Computed values

DFT (PBE) gives AuLi7O4 [#166] a density ρ of 3.332 g/cm³, an average nearest-neighbor distance ⟨dNN⟩ of 1.830 Å, a cell parameter a of 6.052 Å, a cell parameter along the c axis of 14.59 Å and a mean bond length between the Au site and its 2 nearest neighbours of 2.039 Å.
r2SCAN meta-GGA gives silver metavanadate [#227] a direction-averaged hole mass mh (harmonic mean) of 0.784 m0.